Calculations on a NbVO₅(010) slab [Cm] (film thickness 5.6 Å) with SevenNet-l3i5 (machine-learned potential) yield a surface energy of 0.39 J m-2.

With GGA-PBE, we obtain for an YScN₂(100) slab [P4/nmm] (film thickness 8.4 Å) a surface energy of 2.29 J m-2.

Calculations on the (001) surface of PbSeO3 [P21/m] (12.8 Å film) with GGA-PBE yield a surface energy of 0.10 J m-2.

Calculations on a Hg₂ZnTe₃(010) slab [Imm2] (film thickness 20.6 Å) with r2SCAN meta-GGA yield a surface energy of 0.16 J m-2.

Calculations on a CaIn₂P₂(112̄0) slab [P6₃/mmc] (film thickness 4.0 Å) with GGA-PBEsol yield a surface energy of 0.71 J m-2.

Calculations on the (110) surface of rock-salt SrTe [Fm-3m] (11.7 Å film) with vdW-DF (remark: doubtful: it includes the strain energy of another functional's geometry) yield a surface energy of 0.71 J m-2.

With GGA-PBEsol, we obtain for the (10-10) surface of Cd3SSe2 [P-3m1] (3.4 Å film) a surface energy of 0.40 J m-2.

Calculations on the (001) surface of Cu [Fm-3m] (7.2 Å film) with GGA-PBE yield a surface energy of 1.45 J m-2. Experimentally, Cu (Fm-3m) has a mean surface energy of 1.67 J/m² (solid-vapour, used for boundary data at 1065 C).